Calculations on the etch step *In + *OH + HBr(g) → *In-Br + H2O(g) (HBr turning OH into H2O, with its Br going to In; once the site has reacted with 1 HBr) on bare amorphous InGaZnO4 (1.16 nm² cell) with RPBE//r2SCAN+rVV10 (remark: not checked against measurements; one patch of a glass that a learned potential made; the reference surface relaxed to a lower form) yield an activation barrier relative to the adsorbed state of 0.32 eV and an energy of the transition state relative to the isolated reactants of 0.16 eV. Calculations on interstitial W in HfO2 in Pca21 (in the lowest form on its migration path) with r2SCAN (remark: not checked against measurements) yield a relaxation volume in charge state +2 with the Fermi level at the valence band maximum of 16.6 Å3 and a relaxation volume ΔV_rel of the +2 charge state, Fermi energy at the conduction band edge of 20.2 Å3. Calculations on the 24° asymmetric boundary in hcp ruthenium where an (-2 -8 10 5) plane meets an (-11 5 6 3) plane with LAK + Landauer transport (remark: the same calculation in r2SCAN missed its lab check) yield a RA product of 0.768 fΩ m², a R̄ (incident from (-2 -8 10 5) grain) of 53.9 %, a R̄ (incident from (-11 5 6 3) grain) of 54.0 % and an areal Landauer conductance of 0.7032 ×10¹⁵ S/m². Calculations on the reaction OH(surface) + 1/2 F2(g) → F(surface) + 1/2 O2(g) + 1/2 H2(g) on F-substituted, OH-terminated amorphous SiO2 (rearranged, 0.7 OH nm⁻² replaced) (1.45 nm² surface cell) with HSE06//r2SCAN+rVV10 (remark: not checked against measurements; one patch of a glass that a learned potential made) yield an average ΔE of reaction over the coverage range from zero to the present coverage of -0.67 eV. Calculations on the reaction Al(CH3)3(g) → Al(CH3)2* + CH3* (dissociative adsorption) at two bonded surface atoms (bare Si and bare Si) on otherwise H-terminated Si(110) (1.25 nm² surface cell) with HSE06-D3(BJ)//r2SCAN+rVV10 with a CCSD(T) cluster correction (remark: not checked against measurements) yield an adsorption energy before reaction, E(adsorbed) − E(separated) of -0.79 eV and a ΔE_rxn from the separated reactants to the product of -2.72 eV. With ωB97M-V//ωB97X-D3(BJ), we obtain for the gas-phase dissociation AlMe(SH)⁻ → Al(SH)⁻ + CH3 (remark: not checked against measurements) a dissociation energy (T = 0 K) of 2.91 eV. Calculations on conversion of one MoO2Cl2(g) with 3 CH3CH2OH(g) to Mo(s), releasing 3 CH3CHO(g), 2 HCl(g) and 2 H2O(g) with CCSD(T) with measured sublimation enthalpies yield a ΔH_298K for the reaction of 1.53 eV.